Simulation summary

Crystal & Symmetry & System & Method & Remark & Result & lab value \\
\hline
monoclinic Si$_5$Ge$_{11}$ & Pm & - & GFN1-xTB (tight binding) & - & volume per atom 23.5 Å^3/atom & - \\
In3P2Sb & I-4m2 & (100) surface, 8.6 Å film & HSE06 & - & ionization energy 5.08 eV & - \\
cubic YB$_6$ & Pm-3m & neutral point defect Va$_{B}$, supercell of 28 atoms & WC & - & density of states within about 0.4 eV of the Fermi energy 0.153 states/eV per atom & - \\
orthorhombic Zr$_2$Ti$_2$NbN$_5$ & Immm & - & PET-OMAD-S (machine-learned potential) & - & lowest zone-center optical phonon frequency (negative if imaginary) -40.19 cm-1 & - \\
cubic Ag$_3$HgLi$_{12}$ & Pm-3m & - & PBE+D3 & - & density of states within about 0.4 eV of the Fermi energy 0.382 states/eV per atom & - \\
rhombohedral InGaS$_3$ (11-20) & R3c & 12.7 Å thin film & optB88-vdW & doubtful: it includes the strain energy of another functional's geometry & surface energy γ 0.34 J/m^2 & - \\
monoclinic BaSnS$_2$ (010) & P2$_1$/c & 18.7 Å thin film & HSE06@PBE & - & theoretical energy gap 2.52 eV & bulk BaSnS2 (monoclinic, P21/c): band gap = 2.4 eV \\
orthorhombic CoFe (100) & Cmmm & 5.6 Å thin film & PBE & - & density of states within about 0.2 eV of the Fermi energy 1.090 states/eV per atom; spin polarization P close to the Fermi level -68.99 %; largest atomic spin magnetic moment 2.933 μ_B & - \\
trigonal NbMo$_2$ (0001) & P-3m1 & 14.0 Å thin film & PW91 & doubtful: it includes the strain energy of another functional's geometry & surface energy γ 3.03 J/m^2 & - \\
rhombohedral Hg$_2$Zn$_2$Se$_2$TeS & R3m & - & Stillinger-Weber (force field) & - & bulk elastic modulus 67 GPa & - \\
Sn3Ge2SiN8 & Pm & neutral Sn interstitial, 28-atom cell, from the pure elements & PBEsol & - & E$_{form}$ 2.16 eV & - \\
tetragonal HfZr$_3$O$_8$ & I-42m & neutral point defect F$_{i}$, supercell of 24 atoms & PBE & - & cell spin magnetic moment 1 μ_B; largest atomic spin magnetic moment 0.456 μ_B & - \\
tetragonal MgZnO$_2$ & P4/mmm & neutral point defect Va$_{Zn}$, 32-atom supercell, referenced to the pure elements & PBEsol & doubtful & E$_{form}$ 3.74 eV & - \\
tetragonal RuNiSi$_2$ & P4/mmm & point defect Ir$_{Ru}$, on 1 of 8 sublattice sites & PBEsol & - & cell parameter a 2.909 Å; lattice parameter c 5.536 Å; average bond length at the dopant site (14 nearest neighbors) 2.685 Å; ΔV$_{atom}$/V$_{atom}$ 0.386 % & - \\
InN (10-10) & - & 15.5 Å thin film & PBEsol & - & ionization energy 5.27 eV & - \\
3R-TaS$_2$ & R3m & 2D form, 1-layer & r2SCAN+D3(BJ) & - & formation energy from the elements -1.17 eV atom⁻¹ & - \\
tetragonal Hf$_3$TiC$_2$N$_2$ (110) & P4mm & 6.8 Å thin film & r2SCAN & - & theoretical energy gap 0.00 eV & - \\
tetragonal ScTaFeCo (110) & P4mm & 4.3 Å thin film & r2SCAN & - & density of states within about 0.2 eV of the Fermi energy 0.797 states/eV per atom; largest atomic spin magnetic moment 2.227 μ_B & - \\
monoclinic InScN$_2$ (010) & Cm & 8.9 Å thin film & rev-vdW-DF2 & doubtful: it includes the strain energy of another functional's geometry & surface energy γ 1.64 J/m^2 & - \\
chalcopyrite CdSnAs$_2$ (110) & - & 8.6 Å thin film & PBEsol+D3(BJ) & doubtful: it includes the strain energy of another functional's geometry & surface energy γ 0.77 J/m^2 & - \\
monoclinic InScTe$_3$ & Cm & - & SevenNet-l3i5+D3(BJ) (machine-learned potential) & - & lowest zone-center optical phonon frequency (negative if imaginary) 27.15 cm-1 & - \\
Sn2S3Se & Ima2 & - & PBEsol0 & - & theoretical maximum gap around the Fermi energy 2.196 eV; theoretical electronic gap between occupied and empty levels 2.196 eV & - \\
hexagonal InGaTe$_2$ & P-6m2 & - & PBE+D3(BJ) & - & cell parameter a 4.190 Å; lattice parameter c 17.00 Å & - \\
rutile SnO$_2$ & - & neutral point defect Va$_{Sn}$, 24-atom simulation cell, Sn-rich chemical potentials & LDA & doubtful: it includes the strain energy of another functional's geometry & E$_{form}$ 13.18 eV & - \\